First-principles data

[HSE06] V_O + 2 H near the a-HfO2/a-SiO2 interface, 5.5 Å into the amorphous HfO2 from interface 1 (remark: one site in one model; a metastable level; the passivant doesn't stay bonded at the defect; this method missed its lab check): defect level (+4/+3) above EV of a-HfO2 = 3.98 eV, defect level (+3/+2) above EV of a-HfO2 = 1.88 eV
[TASK] oxygen vacancy with incorporated hydrogen near the interface between amorphous HfO2 and the amorphous Al2O3 beneath it, 0.1 Å into the amorphous Al2O3 from interface 1 (remark: one site in one model; a metastable level in HSE06; the same calculation in HSE06 missed its lab check): defect level (0/-1) above EV of a-HfO2 = 4.12 eV